Simulation summary

## H$_2$O$_2$-mediated Ge–O bond scission in the SiGe model cluster GeH$_2$(SiH$_3$)-OH in water without cleavage of the etchant's O–O bond, 3 additional explicit water molecules, 1 M etchant, associative mechanism
ωB97M-V/SMD//B3LYP-D4 results
remark: this method missed its lab check
ΔG‡ component at 25 °C from the electronic energy in vacuum: 14.7 kJ/mol
continuum solvation term of the activation Gibbs energy ΔG‡ at 25 °C: 28.9 kJ/mol
ZPE part of the Gibbs barrier (25 °C): -3.7 kJ/mol
thermal contribution to the activation enthalpy (excluding zero-point energy) at 25 °C: -3.5 kJ/mol
entropic component of the activation free energy (−TΔS, 25 °C): 57.2 kJ/mol

## polar orthorhombic (Pca21) HfO$_2$ with Ce on 6.25% of the cation sites, (001) film, 0% biaxial strain, Hf$_{30}$Ce$_2$O$_{64}$ SQS cell, homogeneous polarization switching via the tetragonal phase
HSE06 on r²SCAN+rVV10 geometries results
calculated band gap (at the transition state): 4.22 eV

## addition reaction MoO$_2$I$_2$ + H$_2$ → Mo(OH)$_2$I$_2$ in the gas phase
r²SCAN-D4//ωB97X-D3(BJ) results
remark: not checked against measurements
activation enthalpy at 298 K relative to the separated reactants on the singlet surface: 200.6 kJ/mol

## RuTi [Pm-3m], Al migration by the vacancy mechanism, on Ru's site, paired with a vacancy of Ru
optB86b-vdW on r²SCAN geometries results
remark: the same calculation in r2SCAN missed its lab check; a structure wasn't relaxed in its final electronic state; an upper bound
activation energy of diffusion at a fixed vacancy concentration: 4.06 eV